Calculated properties

trigonal PaSeSBr in No. 156 was studied in r2SCAN+rVV10, where its main component V_zz of the EFG tensor at Pa equals 21.8 ×10²¹ V/m², its (V_xx − V_yy)/V_zz at the Pa site equals 0.00, its main component V_zz of the EFG tensor at Se equals 4.25 ×10²¹ V/m², its (V_xx − V_yy)/V_zz at the Se site equals 0.00, its main component V_zz of the EFG tensor at S equals -0.91 ×10²¹ V/m² and its (V_xx − V_yy)/V_zz at the S site equals 0.00.
Within r²SCAN, orthorhombic Sn2Ir2La5 in No. 64 is found to have a main component V_zz of the EFG tensor at Sn of 27.1 ×10²¹ V/m² and a (V_xx − V_yy)/V_zz at the Sn site of 0.19.
monoclinic SnGa3Pd in No. 11 was studied in r²SCAN, where its main component V_zz of the EFG tensor at Pd equals -2.80 ×10²¹ V/m², its (V_xx − V_yy)/V_zz at the Pd site equals 0.32, its abs(C_Q) for Pd equals 44.8 MHz, its frequency of the uppermost Pd NQR line equals 13.2 MHz, its main component V_zz of the EFG tensor at Sn equals 7.42 ×10²¹ V/m² and its (V_xx − V_yy)/V_zz at the Sn site equals 0.37.
Within r2SCAN+rVV10, LuAgTe2 in P-421m is found to have a main component V_zz of the EFG tensor at Ag of 4.51 ×10²¹ V/m², a (V_xx − V_yy)/V_zz at the Ag site of 0.00, a main component V_zz of the EFG tensor at Lu of 1.24 ×10²¹ V/m², a (V_xx − V_yy)/V_zz at the Lu site of 0.41, an abs(C_Q) for Lu of 105 MHz and a frequency of the uppermost Lu NQR line of 22.1 MHz.
Within r2SCAN+rVV10, trigonal Nb3SIBr6 in No. 156 is found to have a main component V_zz of the EFG tensor at Nb of -11.6 ×10²¹ V/m², a (V_xx − V_yy)/V_zz at the Nb site of 0.02, an abs(C_Q) for Nb of 89.8 MHz, a frequency of the uppermost Nb NQR line of 15.0 MHz, a main component V_zz of the EFG tensor at S of -2.22 ×10²¹ V/m² and a (V_xx − V_yy)/V_zz at the S site of 0.00.
Within r²SCAN, cubic Rh3PaH in No. 221 is found to have a main component V_zz of the EFG tensor at Pa of 0.00 ×10²¹ V/m², a main component V_zz of the EFG tensor at Rh of -4.44 ×10²¹ V/m², a (V_xx − V_yy)/V_zz at the Rh site of 0.00 and a main component V_zz of the EFG tensor at H of 0.00 ×10²¹ V/m².
Within r2SCAN+rVV10, monoclinic LaSrBa2S4 in No. 10 is found to have a main component V_zz of the EFG tensor at Sr of 1.61 ×10²¹ V/m², a (V_xx − V_yy)/V_zz at the Sr site of 0.10, an abs(C_Q) for Sr of 11.9 MHz, a frequency of the uppermost Sr NQR line of 1.98 MHz, a main component V_zz of the EFG tensor at La of 2.68 ×10²¹ V/m² and a (V_xx − V_yy)/V_zz at the La site of 0.14.
tetragonal Ga3Zn4Ca2Si in No. 115 was studied in r²SCAN, where its main component V_zz of the EFG tensor at Ca equals 1.19 ×10²¹ V/m², its (V_xx − V_yy)/V_zz at the Ca site equals 0.35, its abs(C_Q) for Ca equals 1.17 MHz, its frequency of the uppermost Ca NQR line equals 0.248 MHz, its main component V_zz of the EFG tensor at Si equals -3.21 ×10²¹ V/m² and its (V_xx − V_yy)/V_zz at the Si site equals 0.00.
monoclinic KSbCl4 in No. 15 was studied in r2SCAN+rVV10, where its main component V_zz of the EFG tensor at K equals 0.99 ×10²¹ V/m², its (V_xx − V_yy)/V_zz at the K site equals 0.99, its abs(C_Q) for K equals 1.44 MHz, its frequency of the uppermost K NQR line equals 0.829 MHz, its main component V_zz of the EFG tensor at Sb equals -18.5 ×10²¹ V/m² and its (V_xx − V_yy)/V_zz at the Sb site equals 0.21.
Within r²SCAN, orthorhombic Ag4O2N2S in No. 33 is found to have a main component V_zz of the EFG tensor at S of 2.64 ×10²¹ V/m², a (V_xx − V_yy)/V_zz at the S site of 0.76, an abs(C_Q) for S of 4.44 MHz and a frequency of the uppermost S NQR line of 2.42 MHz.
Within r2SCAN+rVV10, monoclinic UNiRbTe3 in No. 11 is found to have a main component V_zz of the EFG tensor at Rb of -2.14 ×10²¹ V/m², a (V_xx − V_yy)/V_zz at the Rb site of 0.32, an abs(C_Q) for Rb of 6.91 MHz, a frequency of the uppermost Rb NQR line of 3.51 MHz, a main component V_zz of the EFG tensor at Ni of -6.64 ×10²¹ V/m² and a (V_xx − V_yy)/V_zz at the Ni site of 0.82.
Ca2IrAgN in P4/mmm was studied in r²SCAN, where its main component V_zz of the EFG tensor at N equals -3.53 ×10²¹ V/m², its (V_xx − V_yy)/V_zz at the N site equals 0.00, its abs(C_Q) for N equals 1.74 MHz and its frequency of the uppermost N NQR line equals 1.31 MHz.
Within r²SCAN, tetragonal PdTa2Ti in No. 99 is found to have a main component V_zz of the EFG tensor at Ti of 1.15 ×10²¹ V/m², a (V_xx − V_yy)/V_zz at the Ti site of 0.00, an abs(C_Q) for Ti of 6.86 MHz, a frequency of the uppermost Ti NQR line of 1.47 MHz, a main component V_zz of the EFG tensor at Pd of -9.00 ×10²¹ V/m² and a (V_xx − V_yy)/V_zz at the Pd site of 0.00.
orthorhombic UCuBa2S5 in No. 36 was studied in r2SCAN+rVV10, where its main component V_zz of the EFG tensor at Cu equals -4.69 ×10²¹ V/m², its (V_xx − V_yy)/V_zz at the Cu site equals 0.86, its abs(C_Q) for Cu equals 24.9 MHz and its frequency of the uppermost Cu NQR line equals 13.9 MHz.
Within r2SCAN+rVV10, monoclinic HfPu2Cs2Se6 in No. 12 is found to have a main component V_zz of the EFG tensor at Cs of -11.4 ×10²¹ V/m², a (V_xx − V_yy)/V_zz at the Cs site of 0.15, an abs(C_Q) for Cs of 0.942 MHz, a frequency of the uppermost Cs NQR line of 0.201 MHz, a main component V_zz of the EFG tensor at Hf of 1.69 ×10²¹ V/m² and a (V_xx − V_yy)/V_zz at the Hf site of 0.25.
rhombohedral Cr2CAs in No. 166 was studied in r²SCAN, where its main component V_zz of the EFG tensor at Cr equals 0.15 ×10²¹ V/m², its (V_xx − V_yy)/V_zz at the Cr site equals 0.00, its abs(C_Q) for Cr equals 0.546 MHz, its frequency of the uppermost Cr NQR line equals 0.273 MHz, its main component V_zz of the EFG tensor at C equals 0.11 ×10²¹ V/m² and its (V_xx − V_yy)/V_zz at the C site equals 0.00.
Within r2SCAN+rVV10, triclinic C26H26Br2CuN6O2S2 in No. 2 is found to have a main component V_zz of the EFG tensor at Br of -4.01 ×10²¹ V/m², a (V_xx − V_yy)/V_zz at the Br site of 0.60, an abs(C_Q) for Br of 29.9 MHz and a frequency of the uppermost Br NQR line of 15.8 MHz.
Within r2SCAN+U, MnIn2PaO6 in R3 is found to have a main component V_zz of the EFG tensor at Mn of 1.74 ×10²¹ V/m², a (V_xx − V_yy)/V_zz at the Mn site of 0.00, an abs(C_Q) for Mn of 13.9 MHz and a frequency of the uppermost Mn NQR line of 4.16 MHz.
orthorhombic lithium thioantimonate(III) in No. 33 was studied in r²SCAN, where its main component V_zz of the EFG tensor at Sb equals -25.6 ×10²¹ V/m², its (V_xx − V_yy)/V_zz at the Sb site equals 0.11, its abs(C_Q) for Sb equals 336 MHz and its frequency of the uppermost Sb NQR line equals 101 MHz.
Within r²SCAN, monoclinic InNb2Ta2 in No. 12 is found to have a main component V_zz of the EFG tensor at Ta of 21.7 ×10²¹ V/m², a (V_xx − V_yy)/V_zz at the Ta site of 0.46, an abs(C_Q) for Ta of 1666 MHz, a frequency of the uppermost Ta NQR line of 349 MHz, a main component V_zz of the EFG tensor at Nb of -5.54 ×10²¹ V/m² and a (V_xx − V_yy)/V_zz at the Nb site of 0.28.
LaBi2O4Br in P4/mmm was studied in r²SCAN, where its main component V_zz of the EFG tensor at La equals -12.1 ×10²¹ V/m², its (V_xx − V_yy)/V_zz at the La site equals 0.00, its abs(C_Q) for La equals 60.1 MHz, its frequency of the uppermost La NQR line equals 12.9 MHz, its main component V_zz of the EFG tensor at Bi equals -17.7 ×10²¹ V/m² and its (V_xx − V_yy)/V_zz at the Bi site equals 0.00.
Within r²SCAN, tetragonal Zn2CaSrF8 in No. 82 is found to have a main component V_zz of the EFG tensor at Sr of -2.06 ×10²¹ V/m², a (V_xx − V_yy)/V_zz at the Sr site of 0.00, an abs(C_Q) for Sr of 15.2 MHz, a frequency of the uppermost Sr NQR line of 2.53 MHz, a main component V_zz of the EFG tensor at Ca of -0.44 ×10²¹ V/m² and a (V_xx − V_yy)/V_zz at the Ca site of 0.00.
tetragonal SnBeTl2Se4 in No. 82 was studied in r2SCAN+rVV10, where its main component V_zz of the EFG tensor at Be equals 0.31 ×10²¹ V/m², its (V_xx − V_yy)/V_zz at the Be site equals 0.00, its abs(C_Q) for Be equals 0.396 MHz, its frequency of the uppermost Be NQR line equals 0.198 MHz, its main component V_zz of the EFG tensor at Sn equals 6.50 ×10²¹ V/m² and its (V_xx − V_yy)/V_zz at the Sn site equals 0.00.
monoclinic Al2Mg4La3 in No. 12 was studied in r²SCAN, where its main component V_zz of the EFG tensor at Al equals -1.37 ×10²¹ V/m², its (V_xx − V_yy)/V_zz at the Al site equals 0.65, its abs(C_Q) for Al equals 4.86 MHz and its frequency of the uppermost Al NQR line equals 1.36 MHz.